Calculated properties

compound, symmetry, system, method, average nearest-neighbor distance [Å], geometric slab thickness excluding atomic radii [Å], minimum distance between any two atoms [Å]
rock-salt AgCl, Fm-3m, "(001) surface, 13.6 Å film", DFT-PBEsol, 2.700, 11.05, 2.668